Computed values

* Ta₂VC₃ [P3̄m1]: LAK (remark: doubtful: it includes the strain energy of another functional's geometry) formation energy from the elements -0.59 eV atom⁻¹
* MoZrSi₄ [F222]: rev-vdW-DF2 (remark: doubtful: it includes the strain energy of another functional's geometry) formation energy from the elements -0.42 eV atom⁻¹
* Ni₉PtFeMn [P4mm]: SevenNet-0 (machine-learned potential) formation energy from the elements -0.04 eV atom⁻¹
* Zr₅CN₄ [I4/m]: GGA-PBE (remark: doubtful: it includes the strain energy of another functional's geometry) formation energy from the elements -1.63 eV atom⁻¹
* Al₃AgLi₂O₆ [C2/m]: SevenNet-l3i5 (machine-learned potential) formation energy from the elements -2.34 eV atom⁻¹
* ZnPbSe₂ [P3m1]: GGA-PBEsol formation energy from the elements -0.44 eV atom⁻¹
* Sn₂CuAg [P3̄m1]: GGA-PBE formation energy from the elements 0.00 eV atom⁻¹
* InB₅N₅P [P3m1]: r2SCAN+D3(BJ) formation energy from the elements -0.21 eV atom⁻¹
* ordered WS₁.₅Se₀.₅ [P3̄m1], P-3m1 order with 20% unlike pairs: r²SCAN (remark: doubtful: it includes the strain energy of another functional's geometry) formation energy from the elements -0.82 eV atom⁻¹
* NbY [Cm]: PET-OMat-S (machine-learned potential) formation energy from the elements 0.28 eV atom⁻¹
* Pb2HfTiO6 [Pmm2]: rSCAN formation energy from the elements -2.74 eV atom⁻¹
* IrTiHf₂Si₄ [Pm]: GGA-PBEsol formation energy from the elements -0.66 eV atom⁻¹